hydroxylated wurtzite ZnO(0001), with 5.6 bridging OH per nm², surface Zn atom (bonded to 4 O; 1.4 Å below the adsorbate-free surface's top heavy atom) beside intact adsorbed SiMe3(NMe2), coverage 0.92 per nm² by PBEsol ΔSCF on r2SCAN+rVV10 geometries (remark: its lab check passed, but had no case like this; the slab has an unscreened polarization field; the slab's own field lowers the top's lines by roughly 0.2 eV against the substrate's; its calibration, in a metal, may not carry over; a bond of the surface opens) → Zn 2p3/2 core ionization energy (relative to the vacuum level of the surface with no adsorbate, calibrated using one experimental peak) 1024.62 eV